Computed values

Formula & Space group & Case & Method & Remark & Lowest Γ-point phonon frequency excluding acoustic modes (imaginary reported as negative) [1/cm] \\
\hline
gamma-titanium aluminide & P4/mmm & - & PBE+rVV10L & - & 266.2 \\
LiCa4GaAs4 & Cm & +2.4% uniaxial strain along [001], other dimensions held & PET-OMat-S (machine-learned potential) & - & 76.44 \\
niobium oxide diiodide (NbOI$_2$) & C2 & -3% uniaxial deformation along [001], cell otherwise fixed & MACE-MPA-0+D3(BJ) (machine-learned potential) & - & 43.97 \\
InGaN2 & P3m1 & at 3 GPa & PET-OMAD-S (machine-learned potential) & - & 99.18 \\
Ge2 Ta1 Zr1 & R-3m & - & PET-OMat-S (machine-learned potential) & - & 119.8 \\
Al4 S1 Se2 Te1 & - & 2D form, strained +6% along both in-plane axes & DFT (LDA) & - & 56.86 \\
C2 Mn1 Nb1 & Amm2 & - & PET-OMat-S (machine-learned potential) & - & 32.66 \\
MoSTe & R3m & -0.8% biaxial strain in the (0001) plane & optB88-vdW & - & 157.0 \\
CdHgSeTe & P3m1 & - & DFT-PBE & - & 22.59 \\
Ag3 Cu2 Ni1 Sb2 & Amm2 & - & PET-OMat-S (machine-learned potential) & doubtful: it relaxed to a cell whose proportions differ from the given one's by over 8% & 18.94 \\
WC-type tantalum nitride & - & - & PET-OMAD-S (machine-learned potential) & - & 496.2 \\
TlGaS2 & P3m1 & - & PBE+D3(BJ) & - & 20.61 \\